First-principles data

1. pseudomorphic Ta on Mg(0001): rev-vdW-DF2 (remark: the same calculation in r2SCAN+rVV10 missed its lab check on wetting) energy per atom to add ML 1, referenced to strain-free bulk metal (negative if wetting) 2.05 eV, energy per atom to add ML 2, referenced to strain-free bulk metal -0.21 eV, energy per atom to add ML 3, referenced to strain-free bulk metal 0.32 eV, γ(1 ML/substrate) − γ(bare substrate), with μ_metal = E_bulk 3.73 J/m^2, binding energy per atom of the first monolayer relative to free atoms (positive = bound) 6.21 eV, E_buried − E_overlayer per film atom, for the first monolayer under the top substrate layer -0.86 eV